[r2SCAN] 6H-BaGeO3 in P63/mmc: electronic permittivity = 4.46, lowest optical vibration at Γ = 76 cm⁻¹, highest vibration at Γ, with the longitudinal shift = 713 cm⁻¹, lowest polar vibration = 154 cm⁻¹, static birefringence = 0.080
[r2SCAN] Zn3In2Ge3N8 in Pc: electronic permittivity = 6.08, lowest optical vibration at Γ = 72 cm⁻¹, highest vibration at Γ, with the longitudinal shift = 776 cm⁻¹
[PBEsol] HoCuSnCl6 in R3: electronic permittivity = 4.13, lowest optical vibration at Γ = 42 cm⁻¹, highest vibration at Γ, with the longitudinal shift = 289 cm⁻¹, mean frequency of the polar vibrations = 75 cm⁻¹
[r2SCAN] SnRe2O9 in C2/c: electronic permittivity = 3.16, lowest optical vibration at Γ = 34 cm⁻¹, highest vibration at Γ, with the longitudinal shift = 1059 cm⁻¹
[HSE06] Rb2NaInF6 in Fm-3m: electronic permittivity = 2.02, lowest optical vibration at Γ = 27 cm⁻¹, highest vibration at Γ, with the longitudinal shift = 507 cm⁻¹
[r2SCAN] Cs2Cd2W3O12 in R3: electronic permittivity = 2.44, lowest optical vibration at Γ = 5 cm⁻¹, highest vibration at Γ, with the longitudinal shift = 1002 cm⁻¹
[r2SCAN] Na2AlBS4 in P2/c: electronic permittivity = 4.14
[r2SCAN] NaMgPO4 in P21: electronic permittivity = 2.29
[r2SCAN] VO2(ClO2) in P21: electronic permittivity = 4.47
[r2SCAN] CsTaF6 in R-3: electronic permittivity = 2.14, lowest optical vibration at Γ = 64 cm⁻¹, highest vibration at Γ, with the longitudinal shift = 684 cm⁻¹
[r2SCAN] Sc(N3)Cl2 in P-1: electronic permittivity = 3.74
[r2SCAN] SrCO3 in Ama2: electronic permittivity = 2.56, lowest optical vibration at Γ = 57 cm⁻¹, highest vibration at Γ, with the longitudinal shift = 1547 cm⁻¹, mean frequency of the polar vibrations = 140 cm⁻¹
[r2SCAN] wolframite-type ScTaO4 in P2/c: electronic permittivity = 4.66, lowest optical vibration at Γ = 116 cm⁻¹, highest vibration at Γ, with the longitudinal shift = 835 cm⁻¹, mean frequency of the polar vibrations = 273 cm⁻¹
[r2SCAN] Tl2TiF6 in P-3m1: electronic permittivity = 3.11, lowest optical vibration at Γ = 37 cm⁻¹, highest vibration at Γ, with the longitudinal shift = 642 cm⁻¹, mean frequency of the polar vibrations = 56 cm⁻¹
[r2SCAN] Sc2WO6 in P321: electronic permittivity = 4.89, lowest optical vibration at Γ = 67 cm⁻¹, highest vibration at Γ, with the longitudinal shift = 850 cm⁻¹, mean frequency of the polar vibrations = 207 cm⁻¹
[r2SCAN] RbTlWO4 in C2/c: electronic permittivity = 3.19, lowest optical vibration at Γ = 11 cm⁻¹, highest vibration at Γ, with the longitudinal shift = 934 cm⁻¹
[HSE06] CsSbO2 in C2/c: electronic permittivity = 3.19, lowest optical vibration at Γ = 40 cm⁻¹, highest vibration at Γ, with the longitudinal shift = 671 cm⁻¹
[r2SCAN] Li2CN2 in I4/mmm: electronic permittivity = 2.62, lowest optical vibration at Γ = 290 cm⁻¹, highest vibration at Γ, with the longitudinal shift = 2215 cm⁻¹
[HSE06] CsNbWO6 in Imma: electronic permittivity = 4.75, lowest optical vibration at Γ = -194 cm⁻¹, highest vibration at Γ, with the longitudinal shift = 971 cm⁻¹
[PBEsol] PbBi2S4 in R-3m: electronic permittivity = 13.21, lowest optical vibration at Γ = 32 cm⁻¹, highest vibration at Γ, with the longitudinal shift = 253 cm⁻¹
[r2SCAN] Lu2(CN2)3 in C2/m: electronic permittivity = 3.60, lowest optical vibration at Γ = 94 cm⁻¹, highest vibration at Γ, with the longitudinal shift = 2268 cm⁻¹
[r2SCAN] Pt2SeS3 in R-3m: electronic permittivity = 12.08
[r2SCAN] NaN3 in P4/mbm: electronic permittivity = 2.52, lowest optical vibration = -85 cm⁻¹, highest vibration at Γ, with the longitudinal shift = 2218 cm⁻¹; vs experiment: NaN3 (R-3m): electronic permittivity 2.2
[HSE06] K2S2O8 in P-1: electronic permittivity = 2.10, lowest optical vibration at Γ = 60 cm⁻¹, highest vibration at Γ, with the longitudinal shift = 1363 cm⁻¹